DFT results

an isolated pair of neutral Pt and Pb atoms, lowest electronic state found
functional: scalar-relativistic r2SCAN
ΔE from the lowest to the next-lowest electronic configuration found at R = 0.5 Å: 0.81 eV
ΔE from the lowest to the next-lowest electronic configuration found at R = 0.6 Å: 0.05 eV
ΔE from the lowest to the next-lowest electronic configuration found at R = 0.7 Å: 0.93 eV
ΔE from the lowest to the next-lowest electronic configuration found at R = 0.8 Å: 0.95 eV
ΔE from the lowest to the next-lowest electronic configuration found at R = 1.1 Å: 0.99 eV
ΔE from the lowest to the next-lowest electronic configuration found at R = 1.3 Å: 1 eV

two-atom system of uncharged Tc and I in free space, lowest electronic state found
functional: scalar-relativistic r2SCAN
ΔE from the lowest to the next-lowest electronic configuration found at R = 1.2 Å: 0.84 eV
ΔE from the lowest to the next-lowest electronic configuration found at R = 1.3 Å: 0.17 eV
ΔE from the lowest to the next-lowest electronic configuration found at R = 1.4 Å: 0.43 eV
ΔE from the lowest to the next-lowest electronic configuration found at R = 1.5 Å: 0.03 eV
ΔE from the lowest to the next-lowest electronic configuration found at R = 1.6 Å: 0.01 eV
ΔE from the lowest to the next-lowest electronic configuration found at R = 1.8 Å: 0.42 eV

an isolated pair of neutral Ti and Hg atoms, lowest electronic state found
functional: scalar-relativistic r2SCAN
ΔE from the lowest to the next-lowest electronic configuration found at R = 1.8 Å: 0.70 eV
ΔE from the lowest to the next-lowest electronic configuration found at R = 2 Å: 0.52 eV
ΔE from the lowest to the next-lowest electronic configuration found at R = 2.2 Å: 0.34 eV
ΔE from the lowest to the next-lowest electronic configuration found at R = 2.4 Å: 0.22 eV
ΔE from the lowest to the next-lowest electronic configuration found at R = 2.6 Å: 0.14 eV

two-atom system of uncharged Ca and Rb in free space, lowest electronic state found
functional: scalar-relativistic r2SCAN
ΔE from the lowest to the next-lowest electronic configuration found at R = 1.8 Å: 0.12 eV
ΔE from the lowest to the next-lowest electronic configuration found at R = 2 Å: 0.21 eV
ΔE from the lowest to the next-lowest electronic configuration found at R = 2.2 Å: 0.41 eV
ΔE from the lowest to the next-lowest electronic configuration found at R = 2.4 Å: 0.48 eV
ΔE from the lowest to the next-lowest electronic configuration found at R = 2.6 Å: 0.47 eV
ΔE from the lowest to the next-lowest electronic configuration found at R = 2.8 Å: 0.39 eV

two-atom system of uncharged Br and Tc in free space, lowest electronic state found
functional: scalar-relativistic r2SCAN
ΔE from the lowest to the next-lowest electronic configuration found at R = 1 Å: 0.72 eV
ΔE from the lowest to the next-lowest electronic configuration found at R = 1.1 Å: 0.16 eV
ΔE from the lowest to the next-lowest electronic configuration found at R = 1.2 Å: 0.28 eV
ΔE from the lowest to the next-lowest electronic configuration found at R = 1.3 Å: 0.48 eV
ΔE from the lowest to the next-lowest electronic configuration found at R = 1.4 Å: 0.05 eV
ΔE from the lowest to the next-lowest electronic configuration found at R = 1.6 Å: 0.20 eV

two-atom system of uncharged Y and Xe in free space, lowest electronic state found
functional: scalar-relativistic r2SCAN
ΔE from the lowest to the next-lowest electronic configuration found at R = 0.4 Å: 0.94 eV
ΔE from the lowest to the next-lowest electronic configuration found at R = 0.5 Å: 0.68 eV
ΔE from the lowest to the next-lowest electronic configuration found at R = 1 Å: 0.91 eV
ΔE from the lowest to the next-lowest electronic configuration found at R = 1.1 Å: 0.73 eV
ΔE from the lowest to the next-lowest electronic configuration found at R = 1.2 Å: 0.20 eV
ΔE from the lowest to the next-lowest electronic configuration found at R = 1.3 Å: 0.24 eV

an isolated pair of neutral Sc and Ba atoms, lowest electronic state found
functional: scalar-relativistic r2SCAN
ΔE from the lowest to the next-lowest electronic configuration found at R = 2.2 Å: 0.03 eV
ΔE from the lowest to the next-lowest electronic configuration found at R = 2.4 Å: 0.19 eV
ΔE from the lowest to the next-lowest electronic configuration found at R = 2.6 Å: 0.28 eV

two-atom system of uncharged Ba and Bi in free space, lowest electronic state found
functional: scalar-relativistic r2SCAN
ΔE from the lowest to the next-lowest electronic configuration found at R = 0.4 Å: 0.02 eV
ΔE from the lowest to the next-lowest electronic configuration found at R = 0.45 Å: 0.21 eV
ΔE from the lowest to the next-lowest electronic configuration found at R = 0.5 Å: 0.10 eV
ΔE from the lowest to the next-lowest electronic configuration found at R = 0.8 Å: 0.31 eV
ΔE from the lowest to the next-lowest electronic configuration found at R = 0.9 Å: 0.25 eV
ΔE from the lowest to the next-lowest electronic configuration found at R = 1 Å: 0.83 eV